Simulation summary

| Compound | Space group | System | Theory | Remark | Result |
|---|---|---|---|---|---|
| the aqueous reaction HF + Al(OH)2(PH2)(H2O) → PH3 + AlF(OH)2(H2O) | - | undissociated molecules at 1 mol/L in pure water, no explicit solvent | LC-ωPBE-D3(BJ)/SMD//B3LYP-D4 | checked against only a few measurements; the continuum hydrates HF too weakly | reaction free energy at 25 °C -142.6 kJ mol⁻¹ |
| clean Ta(110) | - | ordered monolayer of the phosphonic acid C11H25O4P (R-PO(OH)2 → RPO3H* + ½ H2, R = 11-hydroxyundecyl) | BEEF-vdW on rev-vdW-DF2 geometries | this kind of calculation missed its lab check | surface density that minimises the energy per adsorbed molecule (3.72, 4.35 and 5.21 compared) 4.35 molecules/nm² |
| one H atom captured in an O vacancy in a-InGaMgO_x (In:Ga:Mg = 1:1:1) | - | Fermi level at the conduction band minimum, against ½O2 and ½H2 | HSE06 (relaxed in HSE06) | a learned potential made the glass; not checked against measurements; some of its traps are shallow in r2SCAN, and may ionise in a larger cell | σ(E_f) over sites, q = -1 0.59 eV |
| ZnO | - | vacancy-gallium pair (VO–GaZn), net spin 0 μB at charge +3 and 1 μB at charge +2, in a metastable form at charge +2 | DD-r²SCAN | one charge is never the lowest (negative U); the pair isn't bound at some charges | (+2/+3) charge transition level above the VBM 2.28 eV; (+2/+3) charge transition level below the CBM 1.06 eV |
| an As vacancy near the interface of Al2O3 on As-terminated In0.5Ga0.5As(001) | - | 9.7 Å into the In0.5Ga0.5As from interface 1, the upper As-terminated (001) face of In0.5Ga0.5As against Al2O3, at a site bonded to 2 Ga + 2 In | HSE06 | one site in one model; one charge is only metastable; not converged with the cell's size; this method missed its lab check; includes rebonding | vertical charge transition level above the In0.5Ga0.5As VBM (charge 0 → -1) 0.97 eV; structural relaxation energy after vertical charging, q = 0 to q = -1 0.31 eV; vertical charge transition level above the In0.5Ga0.5As VBM (charge -1 → 0) 0.40 eV; structural relaxation energy after vertical charging, q = -1 to q = 0 0.26 eV; offset ΔQ of the potential energy minima in the configuration coordinate diagram, 0/-1 6.8 amu^½ Å |
| amorphous In-Ga oxide (In:Ga = 1:2) | - | Ga atom (bonded to 5 O; 2.46 Å from the defect) at interstitial H (charge -1; as H on metal; nearest metals Ga at 1.7 Å, In at 2.1 Å, Ga at 2.5 Å, Ga at 3.1 Å and Ga at 3.4 Å) | HSE06 on r²SCAN geometries | such values missed their lab check; a learned potential made the glass; usually not the lowest form at this charge | ⁷¹Ga C_Q 23.1 MHz |
| a C vacancy near the interface of SiO2 on 4H-SiC(1-100) | - | 2.0 Å into the 4H-SiC from interface 1, at a site bonded to 4 Si, Fermi level at the VBM of 4H-SiC, against graphite | HSE06 | one site in one model; the defect moves or rebonds away from this site; not checked against measurements | E_form(q = +1) 2.68 eV |
| amorphous In-Ga-Zn-O (In:Ga:Zn = 10:1:1) | - | In atom (bonded to 4 O; to 5 O without the defect; 2.18 Å from the defect) at an O vacancy (charge 0; the missing O was bonded to 3 In and 1 Ga; nearest metals Ga at 1.5 Å, In at 2.2 Å, In at 2.2 Å, In at 2.8 Å and In at 3.6 Å) | r2SCAN | such values missed their lab check, which had only other elements; a learned potential made the glass; the structure isn't a minimum in HSE06; includes a lasting rearrangement of the glass | C_Q(¹¹⁵In) 205 MHz; EFG asymmetry parameter η 0.57 |
| gas-phase dissociation LaH(tBu)2⁺ → La(tBu)2 + H⁺ | - | - | ωB97M-V//ωB97X-D3(BJ) | not checked against measurements | 0 K dissociation energy 10.35 eV |
| Mo at the Σ5 (310)[001] symmetric tilt grain boundary in bcc W | - | substituting on the most compressed W site, one solute atom per 0.79 nm² | r2SCAN | this method missed its lab check | impurity segregation energy with respect to the substitutional position in bulk W (negative = attractive) -0.02 eV |
| reaction Ru(C2H5)Cp(CO)2* → RuCp(CO)2* + C2H5* on Ru(0001) precovered with 7.5 NH per nm² | - | 1.59 nm² cell | harmonic transition-state theory on rev-vdW-DF2 | this method missed its lab check on clean surfaces' barriers; the layer has a lower arrangement that the search missed; may be too fast, as any rise to the separated fragments isn't counted | base-10 logarithm of the forward reaction rate constant in s⁻¹ at 200 °C 2.0; base-10 logarithm of the forward reaction rate constant in s⁻¹ at 300 °C 3.9; base-10 logarithm of the forward reaction rate constant in s⁻¹ at 400 °C 5.3 |
| the reaction Ti(CH3)* → Ti(CH2)* + H* on Si/Ti-terminated C54-TiSi2(131) (axes a < b < c) | - | - | harmonic transition-state theory on r²SCAN+rVV10//rev-vdW-DF2 | the same calculation in rev-vdW-DF2 missed its lab check on barriers | base-10 logarithm of the forward reaction rate constant in s⁻¹ at 200 °C 1.8; base-10 logarithm of the forward reaction rate constant in s⁻¹ at 300 °C 3.6; base-10 logarithm of the forward reaction rate constant in s⁻¹ at 400 °C 4.9; log10 of the reverse rate constant in s⁻¹ at 300 °C, per site at unit coverages 8.8 |
| AlRu | Pm-3m | random substitution of ruthenium by nickel, 11.8 per 100 lattice sites, or 24% of the Ru sites, atoms at rest, averaged over directions | LDA + Kubo-Greenwood on PBEsol geometries | - | electrical resistivity in the T → 0 limit 28.8 micro-ohm cm; residual electrical resistivity normalized by defect concentration 2.4 μΩ cm per % of sites |
| V segregated to the coincidence interface between Cu(111) and Ru(0001) | - | substituting for Cu 3.2 Å from the interface plane, one solute atom per 0.72 nm², matched at 13:12 surface cells, rotated by 16.1°, Ru strained by -2.7% and -2.7% | r2SCAN | not checked against measurements; an idealized interface, with no sites tried inside the Ru | impurity segregation energy with respect to the substitutional position in bulk Cu (negative = attractive) -0.10 eV |
| RhF6 adsorbed on Si-terminated MnP-type RhSi(011) (axes b < a < c) precovered with 12.6 H per nm² | - | 1.58 nm² cell | RPBE//rev-vdW-DF2 | the same calculation in rev-vdW-DF2 missed its lab check on clean surfaces; it may split as it lands | ΔE_ads (negative for stable adsorption) -4.14 eV; adsorption energy difference from the bare surface (positive if weaker) 1.29 eV |
| hydroxylated (-111)-oriented monoclinic HfO2 surface with 2.3 × 10¹⁴ terminal and 2.3 × 10¹⁴ bridging OH per cm² | - | band of the O-H stretch of hydrogen-bonded OH bonded to two Hf (the lower in wavenumber of 2 such; one mode per cell) at the reacting site after the step O-H* + MoOCl4 → O-MoOCl3* + HCl, 1.3 nm² cell | r²SCAN+rVV10 | such values missed their lab check in r2SCAN+rVV10; other bonds also changed, which the equation doesn't show; the product may have lower forms; rough for a hydrogen-bonded group | 0→1 transition wavenumber (Morse oscillator estimate) 3140 cm^-1 |
| a-InZnO (In:Zn = 1:1) | - | O atom (bonded to 2 In and 2 Zn; 3.15 Å from the defect) at an O vacancy (charge +2; the missing O was bonded to 2 In and 2 Zn; nearest metals In at 2.4 Å, In at 2.7 Å, Zn at 2.7 Å, Zn at 2.7 Å and Zn at 2.7 Å) | r2SCAN | such values missed their lab check; a learned potential made the glass | C_Q(¹⁷O) -2.41 MHz; EFG asymmetry parameter η 0.60 |
| clean Mo(110) | - | C atom (bonded to O and Co, and to 3 Mo of the surface; one of 2 alike) of intact adsorbed Co(CO)3(NO), coverage 0.89 per nm² | r²SCAN on r²SCAN+rVV10 geometries | - | initial-state Bader charge of C (no core hole) -0.01 e; q_Bader(C) with the core hole (hole charge included) -0.60 e; Bader electrons gained by the adsorbate upon core-hole creation (overestimates the charge transfer) 1.05 |
| α-cristobalite SiO2(101) with a single-silanol density of 4.9 nm⁻² | - | band of the Si-O stretch of OH bonded to Si (mixed with the motion of the slab's own bonds; 4 modes per cell) at the reacting site after the step In-O-H* + HfCl4 → In-O-HfCl3* + HCl (earlier: InMe3 binds at O-H and loses Me as CH4, then H2O replaces the grafted group's Me with OH, releasing CH4 (twice)), 1.6 nm² cell | rev-vdW-DF2 | such values missed their lab check in r2SCAN+rVV10; the product may have lower forms | intensity-weighted ⟨ν̃_harm⟩ 940 cm^-1 |
| bare tetragonal SrTiO3(001), SrO-ended | - | ordered monolayer of the alcohol C10H5F17O (R-OH → RO* + H*, R = 1H,1H,2H,2H-perfluorodecyl, H* on a surface anion), 1.65 molecules per nm², 1 per cell | rev-vdW-DF2 | not checked against measurements | per-molecule reaction energy ΔEr (from the uncoated surface and gaseous reactant, ΔEr < 0 favorable) -2.25 eV; monolayer formation energy per unit area from the uncoated surface and the gas (negative if favourable) -3.7 eV/nm² |
| polar orthorhombic (Pca21) Hf0.5Zr0.5O2 with Y on 9.38% of the cation sites and V on 9.38% of the cation sites | - | stress-free, one quasi-random Hf13Zr13Y3V3O64 cell, single domain, axis 1 the long one and 3 along the polarization as counted from fluorite | r2SCAN | not checked against measurements; the polar phase is strongly distorted; uncertain, as one strain is very soft; functionals disagree widely | d33 -3.8 pm/V |
| R3m InGaZnO4 with 2.78% of the O atoms replaced by S (1.4×10²¹ cm⁻³) | - | crystal with Ga and Zn in separate layers, periodic array of neutral dopants, site beside 1 Ga and 3 Zn, at the undoped r2SCAN lattice, site symmetry m, no spin-orbit coupling | LAK on r²SCAN geometries | the same calculation in HSE06 missed its lab check; another form is close in energy, and other methods may prefer it | computed dopant-induced band-gap change ΔEg between host-derived band edges -0.129 eV |
| gaseous InCl2(hfac) | - | name: dichloro(hexafluoroacetylacetonato)indium | ωB97M-V without VV10//ωB97X-D3(BJ) | - | electric dipole moment 2.05 D |
| reaction AlH(hfac)* → AlH* + hfac* on Al/Cu-terminated θ-CuAl2(101) | - | hfac: hexafluoroacetylacetonate | harmonic transition-state theory on rev-vdW-DF2 | this method missed its lab check on barriers; the surface itself rearranges; the saddle has no imaginary mode on a rigid slab | log10 of the reverse rate constant in s⁻¹ at 300 °C, per site at unit coverages 8.6 |